## L12 FeNi3 (Pm-3m)
EAM (force field) results
bulk modulus B: 298 GPa